Computed values

- the reaction Mo((CH3)3CN)2Cl2(g) + 2 Zn(C2H5)2(g) → Mo(s) + 2 Zn(C2H5)Cl(g) + 2 CH3C(CH2)CH3(g) + 2 C2H4(g) + 2 H2(g) + N2(g): rev-vdW-DF2 (remark: this method missed its lab check, putting depositions too far uphill) electronic reaction energy 2.67 eV, reaction free energy with each gas at 1 bar (200 °C) -2.15 eV, reaction free energy with each gas at 1 bar (300 °C) -3.01 eV, reaction free energy with each gas at 1 bar (400 °C) -3.87 eV